| crystal | symmetry | functional | D_calc [g/cm³] | ΔE vs. competing phases [meV per atom] | cohesive energy Ec [eV atom⁻¹] | experimental value |
|---|---|---|---|---|---|---|
| Rb2CuAuC4 | No. 164 | r2SCAN | 3.15 | 345 | 4.68 | - |
| wurtzite MnS | - | r2SCAN+rVV10 | 3.43 | -62 | 4.37 | density = 3.248 g/cm³ (wurtzite); MnS (Fm-3m): cohesive energy = 4.03 eV per atom |